{"formula": "gallium zinc oxide (amorphous, 1 Ga per 5 Zn)", "case": "O atom (bonded to 2 Ga and 1 Zn; 2.88 Å from the defect) at an O vacancy (charge 0; the missing O was bonded to 1 Ga and 3 Zn; nearest metals Ga at 1.6 Å, Zn at 1.7 Å, Zn at 2.6 Å, Zn at 2.8 Å and Ga at 3.2 Å)", "xc": "r²SCAN", "remark": "not checked against measurements; a learned potential made the glass; with the core hole its sign may differ", "initial-state O 1s core-level shift (CLS) from the mean O binding energy in the defect-free film [eV]": 0.26, "initial-state contribution to the O 1s binding energy shift, referenced to the same atom with no defect present [eV]": -0.03}